Crystal & Space group & Method & Remark & Longitudinal optical phonon frequency at the Γ point [cm-1] \\
\hline
chalcopyrite CuGaS2 & I-42d & r2SCAN+D3 & the highest of several in any direction & 397 \\